Calculated properties

hydroxylated (0001) surface of α-Al₂O₃ with a bridging OH density of 15.3 nm⁻², Al atom (in C2H6AlO; bonded to O and C, and to 2 O of the surface) of the adsorbed product of the step O-AlEt2* + H2O → O-AlEt(OH)* + C2H6 (earlier: AlEt3 monomer binds at O-H and loses Et as C2H6), adsorption density 0.73 nm⁻²
functional: r2SCAN on r2SCAN+rVV10 geometries
remark: the product may have lower forms
net Bader charge of the aluminum atom in the ground state: 2.42 e
final-state partial charge on Al from Bader analysis, including the charge of the core hole: 2.73 e
change in adsorbate Bader electron population from the ground state to the core-hole state (overestimates electron transfer): 0.27